Calculated properties

Crystal	Space group	System	Functional	Remark	Result
Mo3Si (trimolybdenum silicide)	No. 223	vacancy-assisted Na migration, on the Mo sublattice, in a pair with one Mo vacancy	r2SCAN	-	Q_Bader(Na), lowest-energy state 0.76 e; local magnetic moment on Na in the most stable configuration 0 Bohr magnetons; ΔV_rel (ground state) -1.4 Å³; minimum Na-Si distance in the ground state 2.64 Å; minimum Na-Mo distance in the ground state 2.90 Å
H interstitial at the SiO2/Si0.5Ge0.5(001) interface (Si0.5Ge0.5 strained to Si)	-	amorphous SiO2 layer, 0.6 Å away from interface 1, bonded to 2 silicon atom(s) when the charge is +1 and 1 when it is -1	r2SCAN	one site in one model; its rebonding leaves an atom further out short of a bond; the same calculation in HSE06 missed its lab check	effective correlation energy U_eff at charge state 0 -0.10 eV